Simulation summary

Ti2CBi (space group Pmmn); r2SCAN+rVV10; incompressibility: 68 GPa
SrCaCoF7 (space group Pnma); hybrid DFT (HSE06); maximum absolute local magnetic moment on Co (atomic-sphere integration): 3.18 μ_B; maximum absolute local magnetic moment on F (atomic-sphere integration): 0.14 μ_B
LaIrAsF (space group P4/nmm); DFT (r2SCAN); ρλ figure of merit along the worst transport axis: 190 ×10⁻¹⁶ Ω m²
ScZrRuAg (space group P4mm); DFT (r2SCAN); formation enthalpy: -0.4 eV per atom